Computed values

The band of the O-H stretch of hydrogen-bonded OH bonded to Si (2 modes per cell) at the reacting site after the step O-H* + Si(nPr)(OMe)3 → O-Si(nPr)(OMe)2* + MeOH on amorphous SiO2 with 4.1 OH per nm² (1.5 nm² cell) was studied in PBEsol (remark: not checked against measurements; one small patch, and a learned potential made the glass; the product may have lower forms), where its IR intensity per cell from the dynamic dipole normal to the surface equals 690 km/mol.
Within r2SCAN+rVV10, the band of the rock of CH3 bonded to N (mixed with the rock of CH3 bonded to C; the higher in wavenumber of 2 such; 3 modes per cell) at the reacting site after the step Si-H* + Hf(NEtMe)4 → Si-Hf(NEtMe)3* + HNEtMe on fully H-covered Si(111) surface (one terminal H per first-layer Si) (1.2 nm² cell) (remark: not checked against measurements; this method's intensities are noisy on Si and Ge, and weak ones by twofold or more; the product may have lower forms) is found to have an IR intensity per cell from the dynamic dipole normal to the surface of 12 km/mol.